Simulation summary

orthorhombic Pt3Ge2 (space group Cmcm), (110) slab; r²SCAN; surface energy: 1.01 J/m²
rhombohedral LaMoN3 (space group R-3), (20-25) slab; r²SCAN; surface energy: 0.71 J/m²
orthorhombic CdBiAs (space group I212121), (211) slab; r²SCAN+rVV10; surface energy: 0.55 J/m²
orthorhombic Na3Ni7Al6O24 (space group Amm2), (100) slab; r²SCAN (remark: perhaps lowered by a distortion); surface energy: 0.61 J/m²
cubic sodium hexafluoroniobate (space group Fm-3m), (110) slab; r²SCAN; surface energy: 0.20 J/m²
tetragonal KTlHg2Te4 (space group I-42m), (102) slab; r²SCAN+rVV10 (remark: perhaps lowered by a distortion); surface energy: 0.16 J/m²
Ni3Ga2As (space group Pmn21), (011) surface, no spin; r²SCAN; surface energy: 1.47 J/m²
cubic perovskite lanthanum aluminate, (211) slab; r²SCAN; surface energy: 1.63 J/m²
thortveitite (scandium disilicate) (space group C2/m), (20-1) slab; r²SCAN; surface energy: 1.23 J/m²
VRuAs (space group F-43m), (111) surface; r²SCAN (remark: may be polar); surface energy: 1.96 J/m²
tetragonal Mn2CoAl (space group P42/mnm), (221) slab; r²SCAN; surface energy: 1.87 J/m²
CuPd2F6 (space group P21/c), (10-3) surface; r²SCAN+rVV10; surface energy: 0.68 J/m²